PtCa8 (No. 225) (at the lattice parameters of Ca8Co) was studied in DFT-r2SCAN, where its ⟨d_NN⟩ equals 3.044 Å and its average of the 6 shortest interatomic distances from the Pt site equals 2.789 Å. Within DFT (LDA), Mo4Ti (No. 87) is found to have a mean atomic volume of 15.1 Å3/atom. VBaCl6 (No. 148) was studied in DFT-HSE06, where its maximum local spin moment equals 1.030 Bohr magnetons. Hf (No. 166) was studied in vdW-DF-C09, where its density of states N(E) averaged over approximately E_F ± 0.2 eV equals 1.041 states/eV per atom and its avg. Fermi velocity v_F equals 3.673 10⁵ m/s.